First-principles data

1. Pt adatom on a free-standing graphene sheet with a C monovacancy edged by 3 N dopants, one on each rim site, where it lands: r2SCAN+rVV10 Bader charge of Pt 0.28 e, d_min(Pt–N) 2.13 Å
2. titanium disilicide (TiSi₂) (Fddd, #70), Pt diffusion by exchange with a vacancy, on Si's site, paired with a vacancy of Si, axes a < b < c: r²SCAN QTAIM charge of Pt in the ground-state configuration -1.55 e, μ(Pt) in the lowest-energy state 0.0 μ_B, defect relaxation volume in the ground state 2.4 Å³, shortest Pt-Si distance in the lowest-energy state 2.50 Å, shortest Pt-Ti distance in the lowest-energy state 2.56 Å
3. tungsten silicide (WSi₂) (I4/mmm, #139), Pt on the W site (PtW): r²SCAN Bader charge on Pt -1.15 e, atomic magnetic moment of platinum 0.0 μ_B, trace of the relaxation volume tensor 2.7 Å³, d_min(Pt-Si) 2.65 Å, d_min(Pt-W) 3.22 Å
4. bare Pt(111), surface Pt atom (bonded to 9 Pt, and to C of the adsorbate; 0.1 Å above the adsorbate-free surface's top heavy atom) beside the adsorbed product of the step RuCp2 → Ru(C5H5)* + C5H5*, coverage 0.94 per nm²: r2SCAN on r2SCAN+rVV10 geometries (remark: the program warned about the relaxation's electronic state; the product may have lower forms) net Bader charge of the platinum atom in the ground state 0.05 e, q_Bader(Pt) with the core hole (hole charge included) 0.09 e
5. Pt adatom on free-standing O-doped 1H-MoS₂ monolayer (one upper-face S replaced by O), where it lands from below: r2SCAN+rVV10 Bader charge of Pt 0.10 e, Hirshfeld moment on Pt 0.00 μ_B, M_tot 0 μ_B, d_min(Pt–S) 2.28 Å, d_min(Pt–Mo) 2.71 Å